DFT results

[DFT-r2SCAN] gallium arsenide GaAs in F-43m, B substituting for Ga at an undissociated screw dislocation, Burgers vector 1/2⟨110⟩, line along ⟨110⟩, core structure: glide set, reconstructed with a double period, one defect per 16.0 Å of line (remark: not checked against measurements): transition level above the bulk valence band (0/-1, at the core) = 0.73 eV
[DFT-r2SCAN] Si in Fd-3m, Mn substituting for Si at an undissociated screw dislocation, Burgers vector 1/2⟨110⟩, line along ⟨110⟩, core structure: glide set, reconstructed with a double period, one defect per 15.4 Å of line (remark: not checked against measurements): transition level above the bulk valence band (+1/0, in the bulk) = 0.17 eV, transition level above the bulk valence band (0/-1, in the bulk) = 0.51 eV